First-principles data

We ran DFT-HSE06 on monoclinic Mg₃ZnSeTe₃ in Cm, No. 8 (ε_biax = +1.5% in the (100) plane) and found that its lowest q = 0 optical phonon frequency ν_opt (minus sign if imaginary) is 44.26 cm⁻¹.
When trigonal LaAgCdSb₂ in P3m1, No. 156 is calculated with DFT-PBEsol, the lowest q = 0 optical phonon frequency ν_opt (minus sign if imaginary) is 41.85 cm⁻¹.